DFT results

Crystal  Space group  System  Method  Remark  Result
monoclinic HfO2  P21/c  As on O's site, charge +2, spin 1/2, on the O site with 3 Hf at a mean 2.08 Å, about C1 symmetry, nucleus: O with 1 As at 1.91 Å and 3 Hf at 2.19 to 2.21 Å, 1.91 Å from the atom with the most spin  HSE06 hybrid DFT  this charge is never the stable one  isotropic ¹⁷O hyperfine coupling a -21.8 MHz; axial ¹⁷O hyperfine coupling b (A∥ = a + 2b) -10.5 MHz; quadrupole coupling eQVzz/h of ¹⁷O -4.43 MHz; field-gradient asymmetry η 0.21; net spin on the atom (in its Voronoi cell) 0.061 electrons; net s spin on the atom (in its PAW sphere) 0.003 electrons
alpha-quartz SiO2  P3_221  P–B complex (P_Si–B_Si), charge +1, spin 1/2, about C1 symmetry, nucleus: O with 2 Si at 1.61 to 1.62 Å, 4.47 Å from the atom with the most spin  DD-PBE0 on HSE06 geometries  -  isotropic ¹⁷O hyperfine coupling a -4.96 MHz; axial ¹⁷O hyperfine coupling b (A∥ = a + 2b) -3.04 MHz; quadrupole coupling eQVzz/h of ¹⁷O -5.58 MHz; net spin on the atom (in its Voronoi cell) 0.015 electrons